{"compound": "V2TiC2(010) slab", "space_group": "Immm", "system": "slab thickness = 6.0 Å", "method": "r2SCAN", "WF [eV]": 4.03}
{"compound": "In2Co(101) slab", "space_group": "I4/mcm", "system": "slab thickness = 10.5 Å", "method": "TASK", "WF [eV]": 4.13}
{"compound": "zircon-type dysprosium orthovanadate(110) slab", "system": "slab thickness = 7.6 Å", "method": "PBEsol", "WF [eV]": 5.86}
{"compound": "SrPt2CuGa", "space_group": "I-4m2", "system": "(100) surface, 4.2 Å film", "method": "HSE06", "WF [eV]": 3.86}